rock-salt TaC (Fm-3m), (001) surface, 8.9 Å film; GGA-PBEsol; density of states within about 0.2 eV of the Fermi level: 0.319 states/eV per atom
phenacite-type Ge3N4; HSE06@PBE; calculated band gap: 3.42 eV
Al2PAs (P-4m2), Ge substituting for As, 1 in 8; DFT-LDA; lattice constant a: 3.914 Å; lattice constant c: 5.554 Å; mean distance from the doped site to its 4 nearest neighbours: 2.421 Å; change in volume per atom: 0.324 %
ZrTi5N6 (zirconium titanium nitride) (C2/m), (100) face, film thickness 6.5 Å; GGA-PBE; density of states within about 0.2 eV of the Fermi level: 0.384 states/eV per atom
Sc3AlN4 (scandium aluminum nitride) (C2/m), neutral Sc monovacancy (site 2 of 3), vs. pure elements, 48 atoms/cell; PET-OMAD-S (machine-learned potential); formation energy: 9.03 eV
TlBiSe2 (thallium bismuth selenide) (R-3m); r2SCAN+rVV10; calculated widest gap near the Fermi level: 0.454 eV; calculated gap between filled and empty levels: 0.454 eV
CuSe2 (copper selenide) (Pa-3); PET-OMat-S (machine-learned potential); formation energy: -0.08 eV per atom [expt.: CuSe2 (phase not stated): formation enthalpy -10.3 kcal/mol (298 K)]
In2Al2AsSb3 (Pmm2), Cd-on-In substitution (next to 2 As and 2 Sb), on 1 of 8 sublattice sites; DFT-LDA (remark: doubtful: it includes the strain energy of another functional's geometry); substitution energy: 0.74 eV